Calculated properties

Formula	System	Theory	Remark	Transition-state energy (relative to the separated reactants) [eV]
bare (110) face of tungsten	reaction [C3H7O]* + Mo(CO)6 → [C3H7O]Mo(CO)5* + CO at a full inhibitor layer of isopropanol (bound by iPrOH → C3H7O* + ½ H2; 4.0 per nm²), A = 1.48 nm² per cell	optB88-vdW//r2SCAN+rVV10	not checked against measurements; from a constrained structure, not a true saddle; the top may be a constrained point on the way into the layer	1.56